Simulation summary

When Ag6PuF12 (R-3) is calculated with DFT-r2SCAN, the states at Fermi level with spin-orbit coupling is 0.49 per eV per atom.